| Formula | Symmetry | Case | Theory | Remark | net spin moment [μB per atom] |
|---|---|---|---|---|---|
| hexagonal Hf3Co3Ge2Si | P-6 | - | DFT-PBE | doubtful | 0.1 |
| orthorhombic Pd-Ni compound PdNi3 | Pmmm | (110) facet, 8.3 Å film | DFT-PBEsol | - | 0.6 |
| monoclinic barium cadmium iron oxide (Ba3CdFe2O6) | C2/m | - | vdW-DF-cx | - | 0.6 |
| manganese zinc telluride (MnZnTe2) | - | slab model of the (10-10) surface, about 11 Å thick, with Se for the outermost Te | DFT-PBE | - | 1.2 |